Simulation summary

In5GaAsSb5 in Cm, no. 8 by LAK (remark: doubtful: it includes the strain energy of another functional's geometry) => energy of mixing from Ga6AsSb5 and In6AsSb5 in the Cm structure 23.09 meV/atom
In3Ga3AsSb5 in Cm, no. 8 by LAK (remark: doubtful: it includes the strain energy of another functional's geometry) => energy of mixing from Ga6AsSb5 and In6AsSb5 in the Cm structure 14.08 meV/atom